Computed values

CrMoF7 in C2
functional: r2SCAN+U+rVV10
E_f: -2.8 eV atom⁻¹